Calculated properties

According to RPBE ΔSCF on r2SCAN+rVV10 geometries, an O atom (in OH; bonded to H, and to 2 Ru of the surface) of the adsorbed product of the step H2O → OH* + H* (H2O dissociates at a bond to H) on Ru(0001) with a quarter monolayer of atomic oxygen adsorbed at hcp hollows in a (2×2) arrangement (coverage 0.99 per nm²) (remark: not checked against measurements; the product may have lower forms) has a core-level O 1s binding-energy shift (relative to O bonded to 2 H in gaseous H2O, after adding the adsorbate-free surface's work function) of -4.03 eV.
According to one-shot HSE06 on r2SCAN+rVV10 orbitals and geometries, a vacuum-separated HfO₂ (100) slab containing 8 cation planes and constructed from the tetragonal structure (space group P42/nmc) (indexed on a 3.6 × 3.6 × 5.2 Å cell, with 2 H2O taken up on each face per 37 Å² cell) (remark: the same calculation in r2SCAN+rVV10 missed its lab check) has a surface energy (mean of both faces, relative to the crystal and free H2O at 0 K) of 0.1 J/m2.
At the r2SCAN-D4//ωB97X-D3(BJ) level, the gas-phase dissociative electron attachment e⁻ + As(O)H2 → As(O)H⁻ + H (remark: not checked against measurements) shows a thermochemical threshold energy at 0 K of 0.37 eV.
According to r2SCAN+rVV10//rev-vdW-DF2, CH3C(O)CHC(CH2)O adsorbed on Pt(111) (remark: the same calculation in rev-vdW-DF2 missed its lab check) has a formation energy (against CH4(g), H2O(g) and H2(g)) of 5.31 eV.
According to a collision-limit estimate on CCSD(T)//PBE0-D3(BJ), the gas-phase reaction Rh(MeCp)(C2H4)2 → Rh(MeCp)(C2H4) + C2H4 (remark: not checked against measurements) has a log10 of an upper bound on the high-pressure rate constant in s⁻¹ (200 °C) of -0.1, a log10 of an upper bound on the high-pressure rate constant in s⁻¹ (300 °C) of 3.1 and a log10 of an upper bound on the high-pressure rate constant in s⁻¹ (400 °C) of 5.4.
At the r2SCAN + T-matrix and Boltzmann transport level, the O vacancy in β-Ga₂O₃ (threefold (two tetrahedral Ga neighbors) O site, neutral, 1e20 defects/cm³, 300 K, relaxation-time approximation) (remark: this method missed its lab check; a lower structure may have been missed; this charge state may not be the stable one) shows a phonon frequency (below which 50% of the heat is carried) of 2.1 THz and a phonon mean free path (below which 50% of the heat is carried) of 82 nm.
According to PBEsol ΔSCF on r2SCAN+rVV10 geometries, an Al atom (in C2H6Al; bonded to 2 C, and to 2 O of the surface) of the adsorbed product of the step O-H* + AlMe3 → O-AlMe2* + CH4 on amorphous InGaZnO₄ surface with OH at an areal density of 6.9 nm⁻² (coverage 0.86 per nm²) (remark: not checked against measurements; one small patch, and a learned potential made the glass; the surface is metastable, as it has a lower form; the product may have lower forms) has a core-level Al 2p3/2 binding-energy shift (relative to Al bonded to 3 C in gaseous AlMe3) of -1.94 eV.
According to HSE06 on r2SCAN+rVV10 geometries, silicon replacing hafnium paired with a vacancy of oxygen at the 180-degree domain wall on (010) in polar orthorhombic (Pca21) Hf₀.₅Zr₀.₅O₂ (with the tetragonal pattern reversed and the polar layers in register, which is locally Pbca, cations ordered in planes that alternate along c, charge 0, defect at (0, 0, 0) and (0.25, -0.25, -0.25) of the non-polar parent's cell, 3-fold O site, one defect per 53 Å² of wall, wall moving with oxygen crossing the cation plane) (remark: not checked against measurements; the defect partly reverses its neighbours; a lower path may be missing; an upper bound) has a barrier for the wall to step through the defect (easier direction) of 0.384 eV, a barrier for the wall to step through the defect (harder direction) of 0.886 eV, a highest overall climb for the wall to pass the defect (easier direction) of 1.757 eV and a highest overall climb for the wall to pass the defect (harder direction) of 1.836 eV.
According to ωB97M-V//r2SCAN+rVV10, the reaction BuSH → SBu* + H* (by S-H scission, opening one of the surface's Si-O bonds; BuSH = butanethiol) on methylated amorphous SiO2 (a model of SiOCH), with 2.8 Si-CH3 and 1.4 OH per nm² (1.45 nm² cell) (remark: r2SCAN+rVV10 missed its lab check on barriers; one patch of a glass that a learned potential made; the slab may have a lower form) has an activation barrier (from the adsorbed state) of 1.61 eV and a transition-state energy (relative to the separated reactants) of 0.84 eV.
According to PBEsol, a single Mo adatom on the Ta(110) surface alloy with 25 at.% Pd in the outermost layer (remark: not checked against measurements; the added element's arrangement is assumed) has a hopping diffusion barrier in the easiest direction of 1.143 eV and a barrier for exchange with a surface atom of 1.068 eV.
At the r2SCAN ΔSCF level, a Ga atom (neighbours O at 1.88, 1.91, 1.92 and 1.99 Å; H at 1.72 Å; nearest metal In at 3.05 Å; 1.72 Å from the defect) at an O vacancy holding two H (charge 0; as two H on metals; the missing O was bonded to 2 In, 1 Ga and 1 Zn; nearest metals Ga at 2.0 Å, In at 2.4 Å, Zn at 2.4 Å, In at 2.5 Å and In at 3.2 Å) in amorphous In-Ga-Zn oxide (In:Ga:Zn = 4:1:1) (remark: not checked against measurements; a learned potential made the glass) shows a core-level Ga 2p binding-energy shift (relative to its element's mean in the defect-free film) of -0.15 eV.
At the LDA level, HfO₂ + 6.25 at.% Be (cation basis), orthorhombic Pbca, antipolar, with 3.12% of O sites empty to balance the dopant charge (stress-free, one quasi-random Hf30Be2O62 cell) (remark: not checked against measurements) shows a shortest edge of the pseudocubic cell of 4.964 Å, a middle edge of the pseudocubic cell of 5.019 Å and a longest edge of the pseudocubic cell of 5.145 Å.
According to HSE06, interstitial Cl in amorphous In-Ga-Zn oxide (In:Ga:Zn = 5:1:6) (Fermi level at the conduction band minimum, against ½Cl2) (remark: a learned potential made the glass; not checked against measurements) has a standard deviation over sites of the formation energy (charge -1) of 0.39 eV.
According to rev-vdW-DF2, In at the Sn site of monolayer SnSe in its puckered, phosphorene-type phase (free-standing) (remark: one charge is never the lowest in HSE06 (negative U); such values missed their lab check) has a transition level above valence band (+1/0) of 0.28 eV, a transition level below conduction band (+1/0) of 0.73 eV, a transition level relative to the vacuum level (+1/0) of -4.25 eV, a transition level above valence band (0/-1) of 0.30 eV, a transition level below conduction band (0/-1) of 0.71 eV and a transition level relative to the vacuum level (0/-1) of -4.23 eV.
At the HSE06 level, a vacancy–N defect pair (v_O–N_O) in alpha-Al₂O₃ in #167 (charge +2, spin 1/2, about C1 symmetry, nucleus: N with 4 Al at 1.86 to 2.21 Å, part of the defect and with the most spin) shows an isotropic ¹⁴N hyperfine coupling a of 22.1 MHz, an axial ¹⁴N hyperfine coupling b (A∥ = a + 2b) of 38.6 MHz, a quadrupole coupling eQVzz/h of ¹⁴N of 5.56 MHz, a field-gradient asymmetry η of 0.33, a net spin on the atom (in its Voronoi cell) of 0.820 electrons and a net s spin on the atom (in its PAW sphere) of 0.019 electrons.
At the B2GP-PLYP-D3(BJ)//ωB97X-D3(BJ) level, gaseous SnCl3(OiPr) (name: trichloro(isopropoxo)tin) (remark: not checked against measurements) shows a vertical ionization energy of 10.62 eV, a vertical electron affinity of 0.90 eV, an adiabatic electron affinity of 2.22 eV and an anion vertical detachment energy of 3.52 eV.
At the transition-state theory on HSE06-D3(BJ)//r2SCAN+rVV10 level, the reaction SiCl4 → SiCl3* + Cl* on bare Si(100), with buckled dimers (p(2×2)) (1.18 nm² cell, gas at 10 Pa) (remark: r2SCAN+rVV10 missed its lab check on sticking probabilities; a by-product's leaving isn't counted; a lower path may exist; the path was followed in a higher electronic state; with estimated vibrations) shows a log10 of the net rate per site in s⁻¹, ignoring competing reactions (150 °C) of 2.8, a log10 of the net rate per site in s⁻¹, ignoring competing reactions (250 °C) of 2.5, a log10 of the net rate per site in s⁻¹, ignoring competing reactions (350 °C) of 2.3 and a log10 of the net rate per site in s⁻¹, ignoring competing reactions (450 °C) of 2.1.
According to transition-state theory on rev-vdW-DF2//r2SCAN+rVV10, the reaction SiH4(g) → SiH3* + H* (dissociative adsorption) at the two atoms of one dimer (bare Ge and bare Ge) on bare germanium (001) wafer surface, 2×1 reconstructed (2.56 nm² cell) (remark: r2SCAN+rVV10 missed its lab check on barriers) has a log10 of the rate of crossing the barrier in s⁻¹ (from the gas at 1 Torr, per free site, 300 °C) of -0.6, a log10 of the rate of crossing the barrier in s⁻¹ (from the gas at 1 Torr, per free site, 400 °C) of 0.0, a log10 of the rate of crossing the barrier in s⁻¹ (from the gas at 1 Torr, per free site, 500 °C) of 0.4, a log10 of the rate constant of crossing the barrier in s⁻¹ (from the adsorbed state, 300 °C) of 6.6, a log10 of the rate constant of crossing the barrier in s⁻¹ (from the adsorbed state, 400 °C) of 7.4 and a log10 of the rate constant of crossing the barrier in s⁻¹ (from the adsorbed state, 500 °C) of 8.0.
At the RPBE level, C at the coincidence interface of Al(111) with Al2-terminated α-Al2O3(0001) (one solute atom per 0.83 nm², matched at 3:1 surface cells, rotated by 30°, Al2O3 strained by 2.8% and 2.8%) (remark: not checked against measurements; an idealized interface, with no sites tried inside the Al2O3; the interface's composition is only metastable; a lower, rearranged form isn't counted) shows a segregation energy from an interstitial site in bulk Al (negative if bound) (most stable site) of -0.59 eV.
At the PW6B95-D3(BJ)//ωB97X-D3(BJ) level, the gas-phase ligand exchange TaF5 + AlI3 → TaF4I + AlFI2 (remark: not checked against measurements) shows a reaction enthalpy at 298 K of 13.6 kJ/mol.
At the PBEsol on HSE06 geometries level, an O vacancy (charge +1; spin moment 1 μB; 5.5 Å into the amorphous HfO2 from the interface; nearest its centre are Hf at 2.1 Å, Hf at 2.2 Å and O at 2.2 Å) in a stack of amorphous SiO₂ with an amorphous HfO₂ overlayer (remark: atoms' shifts narrowly missed their lab check; one small model of the interface) shows an initial-state O 1s binding-energy shift caused by the defect (one atom 2.7 Å from the defect's centre) of 0.24 eV, an initial-state O 1s binding-energy shift caused by the defect (one atom 2.9 Å from the defect's centre, the lower in value of 2 sorts there) of 0.14 eV, an initial-state O 1s binding-energy shift caused by the defect (one atom 2.9 Å from the defect's centre, the higher in value of 2 sorts there) of 0.34 eV, an initial-state O 1s binding-energy shift caused by the defect (one atom 3.0 Å from the defect's centre) of 0.11 eV, an initial-state O 1s binding-energy shift caused by the defect (mean over 2 atoms 3.1 Å from the defect's centre) of 0.18 eV and an initial-state O 1s binding-energy shift caused by the defect (one atom 3.5 Å from the defect's centre) of 0.08 eV.
According to ωB97X-D3(BJ), gaseous Mg(CF3)2⁺ (doublet, rearranged, cation of: bis(trifluoromethyl)magnesium) has a Hirshfeld charge on the Mg atom of 0.95 e and a Hirshfeld spin population on the Mg atom of 0.01.
At the PBEsol on rescaled r2SCAN geometries level, one S atom captured by the Al monovacancy in tetragonal CuAl₂ in #140 (remark: not checked against measurements) shows a log10 of the vacancies per host atom needed to trap half of the S (100 °C) of -21.4, a log10 of the vacancies per host atom needed to trap half of the S (400 °C) of -12.4 and a log10 of the vacancies per host atom needed to trap half of the S (800 °C) of -8.2.
At the r2SCAN level, W on a lattice site (W_Nb) in cubic Nb in #229 (remark: not checked against measurements) shows a solution energy (against bulk W) of -0.04 eV.
At the RPBE//r2SCAN+rVV10 level, the etch reaction 1/2 In2O3(s) + 3 Hdmae(g) → In(dmae)3(g) + 1.5 H2O(g) (dmae = 2-dimethylaminoethoxide) of In₂O₃ (bulk) in Ia-3 (remark: only r2SCAN+rVV10 has a lab check's verdict) shows an overall reaction energy per atom removed of 1.07 eV.
At the HSE06 on r2SCAN geometries level, a Zn atom (bonded to 4 O at 1.88 to 2.08 Å) in amorphous InGaZnO_x (In/Ga/Zn molar ratio 1/1/4) (defect-free, quenched sample 4) (remark: such values missed their lab check; a learned potential made the glass) shows a quadrupole coupling C_Q of ⁶⁷Zn of 32.9 MHz.
At the PBEsol level, randomly placed Al vacancies in TiAl in P4/mmm (2.9 per 100 lattice sites, or 6% of the Al sites) shows a shortest distance from Al to the nearest Al of 2.76 Å, a shortest distance from Al to the nearest Ti of 2.77 Å and a shortest distance from Ti to the nearest Ti of 2.77 Å.
According to r2SCAN+rVV10//rev-vdW-DF2, SiClCH₃* → CH₃* + SiCl* over the Si-terminated (011) facet of PtSi (b < a < c) (remark: not checked against measurements) has a reaction energy (each species adsorbed separately) of -0.62 eV.
According to optB88-vdW//r2SCAN+rVV10, the reaction C2H5O* → C2H4O + H* at a full inhibitor layer of ethanol (bound by EtOH → C2H5O* + ½ H2; 4.7 per nm²) on clean Cu(111) (1.48 nm² cell) (remark: r2SCAN+rVV10 missed its lab check on layers' densities and losses) has an activation barrier of 1.06 eV, a reaction energy (to the adsorbed products) of 0.69 eV, a reaction energy (to the separated products) of 1.08 eV and a desorption energy of the gaseous product of 0.39 eV.
According to r2SCAN-D4//ωB97X-D3(BJ), gaseous Zr(NH2) (name: amidozirconium) (remark: a ground state's spin is unsure) has an electronic energy of the quartet relative to the doublet of -0.06 eV.
According to HSE06, N replacing O (N_O) in cubic MgO in #225 (charge +1, 2 unpaired electrons) has a distance from N to Mg (the 6 nearest Mg) of 2.20 Å and a stretching force constant between N and Mg (the 6 nearest Mg) of 2.1 eV/Å².
At the ωB97M-V/SMD//B3LYP-D4 with no outer waters level, the aqueous-phase ligand exchange [Zn(H₂O)₆]²⁺ + C₇H₅O₂⁻ → [Zn(C₇H₅O₂)(H₂O)₅]⁺ + H₂O (ligand, in any protonation state: benzoate) (remark: this method missed its lab check; the method's mean absolute error on like measurements is 8.1 log units) shows a log10 of the binding constant at 25 °C of 6.1 and a standard Gibbs energy of reaction at 25 °C of -35.0 kJ/mol.